Calculated properties

compound, case, functional, remark, result
TaS2, sheet, optB88-vdW, -, average DOS within approximately ±0.2 eV of the Fermi level 0.801 states/eV per atom
VSSe, "two-dimensional structure, 2L, θ = 180°, Se atop Se", LDA, -, average DOS within approximately ±0.2 eV of the Fermi level 0.851 states/eV per atom; largest single-site spin moment (m_max) 0.001 μ_B
SnSeTe, "two-dimensional structure, parallel bilayer, Te-on-Te stacking", PBE, -, average DOS within approximately ±0.2 eV of the Fermi level 0.292 states/eV per atom
TiSSe, "two-dimensional structure, parallel-stacked bilayer, Se on top of S", PBE+D3(BJ), -, average DOS within approximately ±0.2 eV of the Fermi level 0.245 states/eV per atom; bilayer binding energy 0.347 J/m^2
manganese disulfide, "two-dimensional structure, parallel bilayer, S-on-S stacking", LDA, -, average DOS within approximately ±0.2 eV of the Fermi level 0.491 states/eV per atom; electron spin polarization in an energy window around EF -20.77 %; largest single-site spin moment (m_max) 2.622 μ_B
silicon ditelluride, "two-dimensional structure, 2L, θ = 180°, Te atop Te", PBE+D3(BJ), -, average DOS within approximately ±0.2 eV of the Fermi level 0.454 states/eV per atom; bilayer binding energy 0.263 J/m^2
niobium disulfide, "two-dimensional structure, parallel-stacked bilayer, S on top of Nb", rVV10, -, average DOS within approximately ±0.2 eV of the Fermi level 0.648 states/eV per atom; bilayer binding energy 0.418 J/m^2
cobalt(II) iodide, "two-dimensional structure, 2L, θ = 180°, I atop I", rev-vdW-DF2, -, average DOS within approximately ±0.2 eV of the Fermi level 0.805 states/eV per atom; electron spin polarization in an energy window around EF 98.33 %; largest single-site spin moment (m_max) 0.902 μ_B; bilayer binding energy 0.210 J/m^2
niobium diselenide, "two-dimensional structure, bilayer, one layer rotated by 180°, Se directly above Nb", LDA, -, average DOS within approximately ±0.2 eV of the Fermi level 0.879 states/eV per atom; bilayer binding energy 0.270 J/m^2
titanium disulfide, "two-dimensional structure, two stacked monolayers, same orientation, sulfur above deeper-lying sulfur", PBE+D3(BJ), doubtful, average DOS within approximately ±0.2 eV of the Fermi level 0.135 states/eV per atom
B2CTe, "two-dimensional structure, 2L, θ = 180°, B atop B", rev-vdW-DF2, -, average DOS within approximately ±0.2 eV of the Fermi level 0.225 states/eV per atom; bilayer binding energy 0.597 J/m^2
PbTl2GeTe2, "two-dimensional structure, 2L, θ = 180°, Te atop Te", PBE+D3(BJ), -, average DOS within approximately ±0.2 eV of the Fermi level 0.096 states/eV per atom; bilayer binding energy 0.209 J/m^2